- C₁₀H₆CuN₆O₈ (space group P-1): r2SCAN+rVV10 nearest neighbours (Cu–O) 1.95 Å
- Hf₁₅SiO₃₂ (space group P1): HSE06 theoretical band gap 5.8 eV
- Na₂NpCl₅ (space group Cmcm): r2SCAN+rVV10 formation energy -2.2 eV/atom
- Ag3Mn3VSe8 (space group R-3m): r2SCAN volume 21 Å³/atom
- TlPbBiS3 (space group P21/m): r2SCAN+rVV10 electron effective mass 0.22 m_e
- VCuZn₃ (space group C2/m): r2SCAN nearest neighbours (V–V) 2.45 Å, nearest neighbours (Cu–Zn) 2.53 Å, nearest neighbours (Zn–Zn) 2.60 Å
- Ho₃CuSnS₇ (space group P6₃): r2SCAN shear modulus 31.5 GPa, Young's modulus 81.6 GPa, Poisson ratio 0.30, density 5.92 g/cm³, hydrostatic bulk modulus 65.9 GPa, universal anisotropy index 0.21 [expt.: density 6.01 g/cm³ (hexagonal, X-ray density)]
- LiLaPaN3 (space group Cmcm): r2SCAN electron density of states mass 1.3 m_e, effective density of conduction states at 300 K 3.8e+19 per cm³, distance to the next conduction band 0.04 eV, hole mass 1.7 m_e, hole density of states mass 3.8 m_e, effective density of valence states at 300 K 1.8e+20 per cm³